First-principles data

Q: What does PW91 give for NbTa2C3 (space group P-62m)?
A: The electronic density of states near the Fermi level (within about 0.2 eV) is 0.596 states/eV per atom.

Q: What does PBEsol give for the (10-10) surface of CuMn (space group R-3m) (slab thickness = 4.9 Å) (remark: doubtful)?
A: The electronic density of states near the Fermi level (within about 0.2 eV) is 1.390 states/eV per atom.

Task: estimate the PBEsol result for the (10-10) surface of NbTa5N6 (space group P-62m) (slab thickness = 9.0 Å).
Answer: electronic density of states near the Fermi level (within about 0.2 eV) 0.452 states/eV per atom

Task: estimate the PW91 result for a (100)-oriented film of Ni3CoSi4 (film thickness ~8 Å, plane indexed on the ordered lattice, Al replacing the outermost Si atoms).
Answer: electronic density of states near the Fermi level (within about 0.2 eV) 0.648 states/eV per atom

Task: estimate the LDA result for the (11-20) surface of CrMo2WN4 (space group P-3m1) (slab thickness = 4.2 Å) (remark: doubtful).
Answer: electronic density of states near the Fermi level (within about 0.2 eV) 0.694 states/eV per atom

Q: What does RPBE give for Co2C (space group Pnnm)?
A: The electronic density of states near the Fermi level (within about 0.2 eV) is 0.803 states/eV per atom.

Task: estimate the vdW-DF-cx result for the (0001) surface of hcp copper (slab thickness = 10.5 Å) (remark: doubtful).
Answer: electronic density of states near the Fermi level (within about 0.2 eV) 0.355 states/eV per atom

Q: What does WC give for the (111) surface of L12 TiZn3 (space group Pm-3m) (17.8 Å film)?
A: The electronic density of states near the Fermi level (within about 0.2 eV) is 0.768 states/eV per atom.